initially bare Ge(100), with buckled dimers (p(2×2)), after adsorbing 1.6 HBr per nm², 1.28 nm² cell
functional: r2SCAN+rVV10
remark: from a provisional projection
mean H-Ge ICOHP (added H bonded to 1 Ge): -6.08 eV
mean H-Ge bond order ICOBI (added H bonded to 1 Ge): 0.93